Calculated properties

## trigonal lithium barium oxide Li2BaO2 (P-3m1, #164)
HSE06 results
calculated smallest direct gap: 4.776 eV

## tetragonal lithium sodium tantalum sulfide Li2NaTaS4 (P-42m, #111)
PBEsol results
calculated smallest direct gap: 3.241 eV